{"compound": "TiBr3(a) → TiBr2(a) + Br(a) step on the C49-TiSi2(021) slab terminated by Si (bulk cell with a < c < b)", "method": "RPBE//rev-vdW-DF2", "remark": "this method puts whole depositions too far uphill; the surface itself rearranges", "reaction energy with each species adsorbed separately [eV]": -0.42}
{"compound": "Mo(PF)(a) → Mo(a) + PF(a) on the (110) face of molybdenum", "method": "rev-vdW-DF2", "remark": "this method puts whole depositions too far uphill", "reaction energy with each species adsorbed separately [eV]": -0.01}
{"compound": "the reaction Ru(cyclo[CH2CHCHCHCHCH])(cymene)* → Ru(cymene)* + cyclo[CH2CHCHCHCHCH]* on Ru(10-15)", "system": "cymene: p-cymene", "method": "r²SCAN+rVV10//rev-vdW-DF2", "remark": "this method puts whole depositions too far uphill", "reaction energy with each species adsorbed separately [eV]": -0.73}
{"compound": "methylated amorphous SiO2 as a model for SiOCH, with 2.8 Si–CH3 nm⁻² and 1.4 OH nm⁻²", "system": "reaction OH* + tBuCOOH → O2CtBu* + H2O (tBuCOOH = pivalic acid), in-plane cell area 1.45 nm²", "method": "optB88-vdW//r²SCAN+rVV10", "remark": "not checked against measurements; one patch of a glass that a learned potential made; the slab may have a lower form", "energy of the adsorbed products relative to the separated reactants [eV]": -0.33, "overall reaction energy, separated reactants to separated products [eV]": -0.19, "by-product desorption energy [eV]": 0.14}
{"compound": "bare Cu(111) slab", "system": "reaction Ru(EtCp)2 → C14H17Ru* + H* (by C-H scission; Ru(EtCp)2 = bis(ethylcyclopentadienyl)ruthenium) at a full inhibitor layer of butylamine (bound by BuNH2 → C4H10N* + ½ H2; 6.1 per nm²), less one molecule per cell,, in-plane cell area 1.48 nm²", "method": "optB88-vdW//r²SCAN+rVV10", "remark": "not checked against measurements", "energy of the adsorbed products relative to the separated reactants [eV]": 1.13}
{"compound": "reaction Al(EtCp)(CH3)* → Al(EtCp)* + CH3* on Al/Ni-terminated NiAl(110)", "method": "r²SCAN+rVV10//rev-vdW-DF2", "remark": "this method puts whole depositions too far uphill", "reaction energy with each species adsorbed separately [eV]": -0.36}
{"compound": "amorphous HfO2 with 6.7 OH/nm²", "system": "reaction [C6H6N]* + MoCl5 → Cl* + [C6H6N]MoCl4 at a full inhibitor layer of aniline (bound by aniline + OH* → C6H6N* + H2O; 4.2 per nm²), less one molecule per cell,, in-plane cell area 1.19 nm²", "method": "optB88-vdW//r²SCAN+rVV10", "remark": "not checked against measurements; in the adsorbed product the ligand only bridges to the surface; one patch of a glass that a learned potential made", "energy of the adsorbed products relative to the separated reactants [eV]": -1.23}
{"compound": "amorphous Si3N4 with 4.3 NH2 and 4.3 NH per nm²", "system": "reaction CHO2* + H* → H2 + CO2* at a full inhibitor layer of HCOOH (bound by HCOOH + NH2* → CHO2* + NH3; 4.3 per nm²), 1.16 nm² cell", "method": "rev-vdW-DF2//r²SCAN+rVV10", "remark": "r2SCAN+rVV10 missed its lab check on layers' densities and losses; its edge-sharing tetrahedra may be unusually reactive; one patch of a glass that a learned potential made; the gaseous product is hardly bound there; the slab has a lower form", "energy of reaction to the adsorbed products [eV]": 2.96}
{"compound": "surface product of Ru(CpEt)2 + O-H* → O-Ru(CpEt)* + HCpEt on a-TiO2 with 4.1 OH sites per square nanometer", "system": "reaction Ru(EtCp)* + H2 → RuH* + EtCpH, in-plane cell area 1.46 nm²", "method": "r²SCAN+rVV10", "remark": "not checked against measurements; one patch of a glass that a learned potential made; other bonds change too", "energy of the adsorbed products relative to the separated reactants [eV]": -0.28, "overall reaction energy, separated reactants to separated products [eV]": 2.23, "by-product desorption energy [eV]": 2.51}
{"compound": "Ta(CH3)2* dissociation to Ta(CH3)* + CH3* on TaSi2(10-12)-Si", "method": "optB88-vdW//rev-vdW-DF2", "remark": "this method puts whole depositions too far uphill", "reaction energy with each species adsorbed separately [eV]": -0.48}
{"compound": "cyclo[C(CH)CHCHCHCH]_ads → cyclo[C(C)CHCHCHCH]_ads + H_ads at the iridium (111) surface", "method": "r²SCAN+rVV10//rev-vdW-DF2", "remark": "not checked against measurements", "reaction energy with each species adsorbed separately [eV]": -0.04}
{"compound": "amorphous Al2O3 with 7.2 OH/nm²", "system": "reaction OH* + MeSH → SMe* + H2O (MeSH = methanethiol), in-plane cell area 1.11 nm²", "method": "rev-vdW-DF2//r²SCAN+rVV10", "remark": "not checked against measurements; one patch of a glass that a learned potential made; the product isn't quite the equation's; the slab has a lower form", "overall reaction energy, separated reactants to separated products [eV]": 0.20}